Calculated properties

beta-Ga2O3 (C2/m), N on O's site next to N on O's site, charge +2, at a 3-fold site of O, Ci symmetry, local vibrational mode: the only one, mainly a stretch of N-N / r2SCAN meta-GGA (remark: its lab check passed, but had no case like this) / ω$_{harm}$ 1554 cm⁻¹ / harmonic wavenumber ν̃ with both of the defect's nitrogen-14 atoms replaced by nitrogen-15 1501 cm⁻¹
bare Cu(111), band of the bend of CH bonded to two C and Cu (mixed with the bend of CH bonded to two C; the 3rd highest in wavenumber of 8 such; 2 modes per cell) at the reacting site after the step RuCp2 → Ru(C5H5)* + C5H5*, 0.9 nm² cell / DFT (PBEsol) (remark: not checked against measurements; the product may have lower forms) / IR intensity per cell with the field normal to the surface 0.0 km/mol
zinc-blende CdTe (F-43m), Sc on Cd's site, charge +1, atom: Te with 1 Sc at 2.81 Å and 3 Cd at 2.90 Å, 2.8 Å from the defect / r2SCAN ΔSCF (remark: such values missed their lab check, which had only other elements) / Te 3d core-level shift relative to the perfect crystal 0.37 eV / Te 3d BE shift due to initial-state effects, relative to the perfect lattice 0.30 eV / core-hole screening component of the tellurium 3d XPS chemical shift vs. the defect-free crystal 0.07 eV
carbon-depositing step CCCH$_2$CC(O)O* → CCH$_2$CC(O)O* + C* on the (100) face of iridium / RPBE//rev-vdW-DF2 (remark: not checked against measurements) / reaction energy E$_{rxn}$, non-interacting separate adsorbates -0.58 eV
Ga-Zn-O in the amorphous phase (Ga:Zn at. ratio 1:1), H atom (neighbours Ga at 1.54 Å (which has 3 O); nearest O at 2.87 and 2.88 Å) at an O vacancy holding two H (charge 0; as two H on metals; the missing O was bonded to 2 Ga and 1 Zn; nearest metals Ga at 1.7 Å, Ga at 2.9 Å, Ga at 3.1 Å, Zn at 3.6 Å and Ga at 3.7 Å) / LAK on r2SCAN geometries (remark: such values missed their lab check, which had only other elements; a learned potential made the glass; includes a lasting rearrangement of the glass) / nuclear quadrupole coupling constant C_Q of ²H 0.084 MHz / quadrupolar asymmetry parameter η$_Q$ 0.04
zircon-type hafnium orthosilicate, Co substituting for Hf, net spin 6 μB at charge +1 and 5 μB at charge 0 / HISS (remark: the same atoms are lower as another defect; the spin is unsure; such values missed their lab check) / ħΩ (charge +1, +1/0 configuration coordinate) 31 meV / ΔE$_{rel}$ at q = 0, initial geometry q = +1 1.55 eV / Huang–Rhys factor in charge state 0, starting from the geometry of charge state +1 39 / ħΩ (charge 0, +1/0 configuration coordinate) 34 meV / spectral width of the emission at T = 0 K (e⁻ capture, initial q = +1) 0.59 eV
a-InGaZnO$_4$ surface at a coverage of 6.9 OH/nm², band of the skeletal bend at SiH2 bonded to N and O (mixed with the skeletal bend at C bonded to three C and N; rock of CH3 bonded to C; one mode per cell) at the reacting site before the step O-H* + O-SiH2(NHtBu)* → (O)2SiH2* + tBuNH2 (earlier: SiH2(NHtBu)2 binds at O-H and loses NHtBu as tBuNH2), 1.2 nm² cell / DFT (PBEsol) (remark: not checked against measurements; one small patch, and a learned potential made the glass; rough, from few k-points) / I$_{IR}$ per cell (in-plane, x + y) 20 km/mol
D1a WNi$_4$ / RPBE / lattice parameter a 5.7874 Å / lattice parameter c 3.5836 Å [measured: a = 5.73 Å (tI10)]